| Compound | System | Theory | Remark | Areal density of contacts from the film's O to the electrode's Rh [per nm²] | Shortest length of contacts from the film's O to the electrode's Rh [Å] | Mean length of contacts from the film's O to the electrode's Rh [Å] | Areal density of contacts from the film's Nb to the electrode's Rh [per nm²] | Shortest length of contacts from the film's Nb to the electrode's Rh [Å] | Mean length of contacts from the film's Nb to the electrode's Rh [Å] |
|---|---|---|---|---|---|---|---|---|---|
| metal–ferroelectric–metal stack (P4mm KNbO3 (001) film, RhAl (001) electrodes with Rh termination, short-circuited) | 16 cation planes thick, ending in NbO2 below and KO above, CsCl-type RhAl strained to fit the film, abrupt single-domain model, polarized toward the top interface, at the interface that the polarization points away from | r2SCAN+rVV10 | not checked against measurements; the electrode is strained by up to 5.6% | 12.7 | 2.11 | 2.11 | 25.4 | 2.95 | 2.95 |